DFT results

| Crystal | System | Theory | Largest ∠Cl–Nb–N [deg] |
|---|---|---|---|
| gaseous NbCl4(NEtMe) | name: tetrachloro(ethylmethylamido)niobium | ωB97X-D3(BJ) | 113 |